DFT-PBEsol predicts that PtPdSi2 (P21/m) has a formation energy of -0.70 eV per atom. TPSS gives MnVB6 (Cm) (remark: doubtful: it includes the strain energy of another functional's geometry) a formation energy of -0.37 eV per atom. PET-MAD-S 1.6 (machine-learned potential) gives Sc2AuSi3 (P-6m2) (remark: doubtful: it relaxed to a cell whose proportions differ from the given one's by over 8%) a formation energy of -0.56 eV per atom. AM05 gives HgZn5Se2Te4 (P3m1) a formation energy of -0.41 eV per atom. DFT-PBEsol predicts that Al2GaP2As (Imm2) has a formation energy of -0.47 eV per atom. PET-OMat-S (machine-learned potential) gives LaRe2B2 (I4/mmm) a formation energy of -0.18 eV per atom. DFT-PBEsol predicts that Sc6Ni2Ru3 (Immm) has a formation energy of -0.47 eV per atom. DFT-r2SCAN gives In3GaAs2Sb2 (Pmm2) a formation energy of -0.29 eV per atom. DFT-PBEsol gives SrSnS2 (R-3m) a formation energy of -1.30 eV per atom. SOGGA gives gadolinium zirconate (C2/m) (remark: doubtful: it includes the strain energy of another functional's geometry) a formation energy of -3.41 eV per atom. RPA@r2SCAN predicts that NiAuCu3In (P3m1) has a formation energy of -0.01 eV per atom. MS2 gives Ge8S3Se4Te (P4/mmm) (remark: doubtful: it includes the strain energy of another functional's geometry) a formation energy of -0.15 eV per atom.